Computed values

Compound; Symmetry; Functional; States at the Fermi level [per eV per atom]
SnAg3Te4; I-42m, no. 121; r²SCAN+rVV10; 0.52
Al3ZnAg3; R3m, no. 160; DFT-r2SCAN; 0.21
Tb6Br7; C2/m, no. 12; r²SCAN+rVV10; 0.29
Al2Pd8B; C2/m, no. 12; DFT-r2SCAN; 0.36